First-principles data

1. amorphous In-Ga-Zn oxide (In:Ga:Zn = 1:1:2), O atom (bonded to 2 In and 2 Zn; 3.87 Å from the defect) at interstitial H (charge +1; as a hydroxyl; nearest metals Zn at 2.4 Å, Zn at 2.6 Å, Zn at 2.8 Å, Ga at 2.9 Å and In at 3.0 Å): HSE06 on r2SCAN geometries (remark: such values missed their lab check; a learned potential made the glass; includes a lasting rearrangement of the glass) ¹⁷O quadrupole coupling constant (C_Q) -1.90 MHz
2. a-Ga-Zn-O (cation ratio Ga:Zn = 1:5), O atom (bonded to 4 Zn; 3.71 Å from the defect) at an O vacancy (charge +2; the missing O was bonded to 1 Ga and 3 Zn; nearest metals Ga at 2.0 Å, Zn at 2.1 Å, Zn at 2.6 Å, Zn at 2.7 Å and Ga at 3.2 Å): HSE06 on r2SCAN geometries (remark: such values missed their lab check; a learned potential made the glass) ¹⁷O quadrupole coupling constant (C_Q) 2.61 MHz
3. amorphous In2O3, O atom (bonded to 3 In; 3.04 Å from the defect) at interstitial H (charge -1; as H on metal; nearest metals In at 1.7 Å, In at 2.2 Å, In at 2.6 Å, In at 2.8 Å and In at 2.9 Å): HSE06 on r2SCAN geometries (remark: such values missed their lab check; a learned potential made the glass; usually not the lowest form at this charge) ¹⁷O quadrupole coupling constant (C_Q) 5.64 MHz
4. a-In-Zn-O (cation ratio In:Zn = 5:1), O atom (bonded to 3 In and 1 Zn; 3.12 Å from the defect) at interstitial H (charge -1; as a hydroxyl; nearest metals In at 2.6 Å, In at 2.7 Å, In at 2.7 Å, In at 3.0 Å and In at 3.1 Å): r²SCAN (remark: such values missed their lab check; a learned potential made the glass; it may ionize in a larger cell; metals trap two of the electrons, and in HSE06 such forms are almost never as stable as charge +1; includes a lasting rearrangement of the glass) ¹⁷O quadrupole coupling constant (C_Q) 1.79 MHz, electric-field-gradient (EFG) asymmetry η 0.57